Computed values

Y3InN in Pm-3m, +2.25% biaxial strain in the (001) plane, other dimensions held by PET-OMat-S (machine-learned potential) -> strain energy 14.19 meV atom⁻¹, half-trace of the in-plane stress tensor (compression negative) 4.254 GPa
AlTaTi2 in Fm-3m by GGA-PBEsol -> bulk resistivity at room temperature 39.6 μΩ·cm
HgSr2I4 in R-3m by r²SCAN -> theoretical energy gap 3.64 eV
Mg7ZnSi4 in P-43m by HSE -> bulk elastic modulus 59 GPa
IrTi3 in Immm by MACE-MPA-0 (machine-learned potential) (remark: without LO-TO splitting) -> top zone-centre optical mode 228 cm^-1
BaO2 in Cmcm by HSE06+BSE -> electron–hole binding energy of the lowest direct excitonic state 1.756 eV, n_BSE(589 nm) 1.892; vs experimental value: BaO2 (I4/mmm): refractive index = 1.85 (at 589 nm, greatest principal value)
Au6Nb2Ta in R-3m by GGA-PBEsol -> electronic density of states near the Fermi level (within about 0.2 eV) 0.294 states/eV per atom
SrSn4S5 in Immm by r²SCAN -> conduction-band effective mass 0.18 m_e
HfCuN2 in P3m1 by GGA-PBEsol -> Debye temperature from elastic wave velocities 408.7 K
HfCdN2 in R-3m, (0001) biaxial strain, ε = -0.8% by r²SCAN -> cell parameter a 3.259 angstrom, unit-cell parameter c 16.35 angstrom, density ρ 10.56 g/cm^3, average nearest-neighbour interatomic distance 2.268 angstrom, shortest Cd–neighbor distance in the first coordination shell 2.454 angstrom, largest Cd–ligand distance in the first coordination shell 2.454 angstrom
AlPSnS in P3m1 by r2SCAN+D3(BJ) -> mean atomic volume 24.3 Å^3/atom
ordered ZrSe0.75S0.25 in I4mm by GGA-PBEsol -> mean atomic volume 19.1 Å^3/atom